Computed values

LAK gives GeSiO4 [F-43m, #216] a volume of 18.8 Å³/atom.